monoclinic La2AgF8 in C2/m, no. 12, Ca dopant on a La site (Ca_La), 1/6 substitution by r²SCAN+SOC -> electronic DOS in a window of about ±0.4 eV centered on the Fermi energy 0.202 states/eV per atom
orthorhombic ordered Mg0.5Hg0.5Te(100) surface in Pmn2_1, no. 31, 6.9-Å-thick slab by PET-MAD-S 1.6 (machine-learned potential) -> surface formation energy 0.31 J/m²